Calculated properties

- c-silicon, H(i)–Fe(i) complex, charge +2, spin 3/2, about Cs symmetry, nucleus: Si with 1 H at 1.59 Å, 3 Si at 2.34 to 2.41 Å and 1 Fe at 2.47 Å, 2.47 Å from the atom with the most spin: DD-PBE0 on HSE06 geometries (remark: rough, as it's sensitive to the k-mesh; the isotropic part lacks core polarization) Si-29 contact hyperfine constant -5.74 MHz, silicon-29 dipolar hyperfine coupling constant (A∥ − A_iso)/2 -3.77 MHz